DFT results

PtAuAg2 [Pmm2], (110) surface, 6.9 Å film by HSE (remark: doubtful: it includes the strain energy of another functional's geometry) -> surface energy σ 0.95 J m⁻²
Mn5Ni [P-62m], (10-10) surface, 11.1 Å film by MEAM (force field) -> surface energy σ 1.60 J m⁻²
(11-20) rhombohedral Al3InAs3Sb surface [R3m], 10.4 Å thin film by PET-OMAD-S (machine-learned potential) -> surface energy σ 0.60 J m⁻²
(010) orthorhombic Al2Fe3 surface [Fdd2], 12.3 Å thin film by GGA-PBEsol (remark: doubtful: the cells may differ in a second way, such as a distortion that only some of them made, so their differences needn't come from the stated change) -> surface energy σ 2.03 J m⁻²
(100) tetragonal ZnRaPF surface [P4/nmm], 8.3 Å thin film by SOGGA (remark: doubtful: it includes the strain energy of another functional's geometry) -> surface energy σ 0.60 J m⁻²
(010) orthorhombic Co6TaTi5 surface [Cmmm], 18.8 Å thin film by r2SCAN+rVV10 (remark: doubtful: it includes the strain energy of another functional's geometry) -> surface energy σ 2.58 J m⁻²
(110) cubic CuAuBa2 surface [Fm-3m], 8.2 Å thin film by r²SCAN -> surface energy σ 0.50 J m⁻²
CaCu2Al2 [I4/mmm], (100) surface, 4.1 Å film by r²SCAN -> surface energy σ 1.16 J m⁻²
ZrIn2Al [I4/mmm], (100) surface, 8.2 Å film by LDA (remark: doubtful: it includes the strain energy of another functional's geometry) -> surface energy σ 1.61 J m⁻²
(110) cubic GaCoSc2 surface [Fm-3m], 4.5 Å thin film by GGA-PBEsol (remark: not the ground state) -> surface energy σ 1.28 J m⁻²
(0001) hexagonal Ni3Nb surface [P6_3/mmc], 8.5 Å thin film by HSE (remark: doubtful: it includes the strain energy of another functional's geometry) -> surface energy σ 2.29 J m⁻²
(110) tetragonal Sc4Y surface [I4/m], 10.4 Å thin film by r²SCAN -> surface energy σ 1.32 J m⁻²
CmAs [Fm-3m], (001) surface, 5.8 Å film by GGA-PBEsol -> surface energy σ 0.78 J m⁻²
(10-10) trigonal SrBa2S3 surface [P-3m1], 7.6 Å thin film by SCAN (remark: doubtful: it includes the strain energy of another functional's geometry) -> surface energy σ 0.95 J m⁻²
PbBiO2Cl [Cmcm], (110) surface, 15.3 Å film by LDA -> surface energy σ 0.59 J m⁻²
Ti2HgBr4 [C2/m], (010) surface, 6.9 Å film by GGA-PBEsol -> surface energy σ 0.29 J m⁻²
(100) tetragonal BiAgRb2Cl6 surface [I4/m], 3.7 Å thin film by HSE -> surface energy σ 0.23 J m⁻²
(100) orthorhombic In2AgSbTe2 surface [Cmc2_1], 13.7 Å thin film by HISS (remark: doubtful: it includes the strain energy of another functional's geometry) -> surface energy σ 0.23 J m⁻²
(10-10) trigonal Bi2UO6 surface [P-3m1], 10.0 Å thin film by HSE -> surface energy σ 0.73 J m⁻²
(110) tetragonal Ni2PtRh surface [P4mm], 3.8 Å thin film by GGA-PBEsol -> surface energy σ 2.50 J m⁻²
Ga2GeSe [I-42d], (110) surface, 8.1 Å film by GGA-PBEsol -> surface energy σ 0.60 J m⁻²
(100) tetragonal Sr2RaF6 surface [I4/mmm], 6.3 Å thin film by GGA-PBEsol -> surface energy σ 0.50 J m⁻²
H2V2O5 [C2/m], (100) surface, 6.0 Å film by MACE-MPA-0 (machine-learned potential) -> surface energy σ 0.54 J m⁻²
(100) tetragonal W2Ti2CN surface [I-4m2], 6.3 Å thin film by optPBE-vdW (remark: doubtful: it includes the strain energy of another functional's geometry) -> surface energy σ 2.21 J m⁻²